{"formula": "LiAgCl2", "sg": "No. 166", "xc": "PBE+D3", "remark": "without LO-TO splitting", "highest Γ-point phonon frequency [1/cm]": 317}
{"formula": "B4N3As", "sg": "No. 187", "xc": "PBE+D3(BJ)", "cell volume per atom [Å^3/atom]": 11.4}